According to G0W0+BSE, orthorhombic ZnGaAlO4 in Imma has a refractive index at 589 nm including excitonic effects of 1.881.